Simulation summary

Compound & Space group & Case & Theory & Remark & Result \\
\hline
amorphous InGaO_x (In/Ga = 3/1) & - & Ga atom (bonded to 4 O; 3.45 Å from the defect) at an O vacancy (charge 0; the missing O was bonded to 2 In and 2 Ga; nearest metals Ga at 1.7 Å, In at 2.3 Å, Ga at 2.4 Å, In at 2.5 Å and Ga at 3.5 Å) & LAK on r2SCAN geometries & such values missed their lab check; a learned potential made the glass; the structure isn't a minimum in HSE06; it may ionize in a larger cell & ⁷¹Ga quadrupolar coupling constant C_Q 13.4 MHz \\
Si-N cleavage by aqueous HF/H$_3$PO$_4$ in a Si(CH$_2$SiH$_3$)(OH)$_2$-NHSiH$_3$ cluster representing SiCN & - & 3 further explicit waters, etchant at 1 mol/L, its parts already together, associative path & ωB97M-V/SMD//B3LYP-D4 & this method missed its lab check & reactant complex (RC) electronic energy relative to infinitely separated reactants -46.9 kJ mol⁻¹; E$_{el}$(TS1) − E$_{el}$(separated reactants) for Si–F bond formation with H transfer -32.3 kJ mol⁻¹; electronic energy change on forming the intermediate adduct from the isolated reactants -95.1 kJ mol⁻¹; ΔE(TS2, Si–N cleavage) relative to separated reactants -78.5 kJ mol⁻¹; electronic energy ΔE of the product complex referenced to the free reactants -129.5 kJ mol⁻¹ \\
surface formed by adsorbing HBr on bare Cu$_2$O(111) at an areal density of 0.8 nm⁻² & - & 1.24 nm² cell & r2SCAN+rVV10 & a rebuilt layer, which a real surface needn't reach; from a provisional projection; its electronic state is in doubt & mean ICOHP of the intact back bonds to Cu, O before the modification (surface Cu bonded to 1 Br of the added atoms) -1.27 eV; mean ICOHP of the intact back bonds to Cu, O after the modification (surface Cu bonded to 1 Br of the added atoms) -0.95 eV \\
silicon monovacancy near the interface of Al$_2$O$_3$ with the (001) face of silicon & - & 3.0 Å into the Si from interface 2, the lower (001) face of Si against Al2O3, at a site bonded to 4 Si & TASK & one site in one model; one charge is only metastable; a nearby site is lower; a lower state of another sort isn't counted; a broken-symmetry spin state; the same calculation in HSE06 missed its lab check & trap energy E$_T$ − E$_V$ for the +1/0 transition, referenced to the Si valence band -0.23 eV \\
α-cristobalite SiO2(101) with 4.9 single silanols per nm² & - & band of the O-H stretch of OH bonded to Si (one mode per cell) at the reacting site before the step B-O-H* + Hf(NMe2)4 → B-O-Hf(NMe2)3* + HNMe2 (earlier: BCl3 binds at O-H and loses Cl as HCl, then H2O replaces the grafted group's Cl with OH, releasing HCl (twice)), 1.6 nm² cell & r2SCAN+rVV10 & such values missed their lab check in r2SCAN+rVV10 & harmonic frequency ω 3769 1/cm; ν$_{anh}$ (Morse estimate) 3579 1/cm; harmonic band position after H → D exchange 2745 1/cm \\
diamond-cubic Ge & Fd$\bar{3}$m, no. 227 & Cu$_{\mathrm{Ge}}$, at the measured lattice, charge -2, spin 1/2, about Cs symmetry, nucleus: Ge with 4 Ge at 2.45 Å, 4.09 Å from the atom with the most spin, mean of 3 alike & DD-PBE0 on HSE06 geometries & probably depends on the cell's size; sensitive to the k-mesh; the isotropic part lacks core polarization & a$_{iso}$(⁷³Ge) -3.98 MHz; ⁷³Ge axial hyperfine parameter b (defined by A∥ = a + 2b) -1.12 MHz \\
La:HfO$_2$ in the non-polar Pbcn phase, with La on 12.5% of cation sites and compensating V_O on 3.12% of O sites & - & clamped to the polar phase's (001) plane at -2% biaxial strain, in its own lowest orientation, one quasi-random Hf28La4O62 cell & r2SCAN+rVV10 & - & average Bader charge per La atom 2.15 e; average Bader charge per Hf atom 2.72 e; average Bader charge per O atom -1.36 e \\
a single Sn adatom at a B step (with a triangular microfacet) of Ag(111) & - & - & RPBE & the same calculation in r2SCAN+rVV10 missed its lab check on barriers; the adatom is metastable, as it's lower once it enters or rearranges the surface & upper-terrace diffusion barrier (hopping) 0.019 eV; edge-diffusion activation barrier at the lower step edge (hop mechanism) 0.267 eV; step-descent barrier by hopping, from the upper step edge 0.478 eV; E$_{ES}$ (hopping), descent saddle relative to terrace saddle 0.435 eV; step-descent barrier by exchange, from the upper step edge 0.000 eV; Schwoebel barrier for exchange at the step edge (descent saddle less terrace saddle) -0.043 eV \\
bare ($\bar{1}$11) surface of monoclinic HfO$_2$ & - & Nb atom (in Cl4Nb; bonded to 4 Cl, and to 2 O of the surface) of reacted NbCl5 (split into Cl4Nb (on Hf and O) and Cl (on Hf)), coverage 0.76 per nm² & r2SCAN ΔSCF on r2SCAN+rVV10 geometries & its lab check passed, but had no case like this; its calibration, in a metal, may not carry over; other products may be lower; less sure, as electrons probably drifted into a level that the hole pulls down; less sure for a transition metal in a compound & Nb 3d5/2 binding energy (referenced to the vacuum level of the adsorbate-free surface, calibrated to one measured line) 212.74 eV \\
reaction Cu(hfac)(vtms)(g) + 21/16 O2(g) → Cu(s) + vtms(g) + 5/4 CF4(g) + 7/8 CO2(g) + 23/8 CO(g) + HF(g) & - & hfac: hexafluoroacetylacetonate, vtms: vinyltrimethylsilane, SiC5H12 & optB88-vdW//rev-vdW-DF2 & this method missed its lab check, putting depositions too far uphill & reaction energy from total electronic energies -3.45 eV; Gibbs free energy of reaction at 200 °C and 1 bar partial pressure of each gas -7.27 eV; Gibbs free energy of reaction at 300 °C and 1 bar partial pressure of each gas -8.01 eV; Gibbs free energy of reaction at 400 °C and 1 bar partial pressure of each gas -8.73 eV \\
c-BN & - & C$_{\mathrm{B}}$-Mg$_{\mathrm{B}}$ associate, charge -1, spin 1/2, about C1 symmetry, nucleus: B with 4 N at 1.50 to 1.58 Å, 2.36 Å from the atom with the most spin & PBEsol on HSE06 geometries & this charge is never the stable one & a$_{iso}$(¹¹B) 22.4 MHz; ¹¹B anisotropic hyperfine constant b (A∥ = a + 2b) 1.70 MHz; e²qQ/h for ¹¹B -0.34 MHz; Voronoi spin population of the atom 0.022 electrons \\
O4 Sn1 Zn2 & P4$_1$22, no. 91 & Y$_{\mathrm{Sn}}$ & r2SCAN with HSE06 band edges + a polaron self-interaction correction & may be too deep; a charge may not be stable; less sure for a partly filled d or f shell; the host's gap may be too narrow; the carriers probably lie mostly on the host's atoms; this method missed its lab check & transition level ε(0/1−) measured from the VBM 0.95 eV; transition level ε(0/1−) measured down from the CBM 2.32 eV \\